DFT results

When ordered AlP0.5As0.5 (11-20) (space group P3m1) (4.0 Å film) is calculated with LDA (remark: doubtful: it includes the strain energy of another functional's geometry), the surface energy is 0.78 J/m2.
We ran PET-OMat-S (machine-learned potential) on a neutral gallium self-interstitial in Al4GaInAs6 (space group P2) (24-atom cell, from the pure elements) and found that its defect formation energy is 2.32 eV.
We ran PBE+D3(BJ) on hafnium replacing zirconium in ZrCl3 (space group P63/mcm) (16.7% Hf) and found that its density of states within about 0.4 eV of the Fermi level is 0.280 states/eV per atom.
When LaYO3 (space group P3m1) is calculated with r2SCAN, the theoretical band gap is 4.47 eV.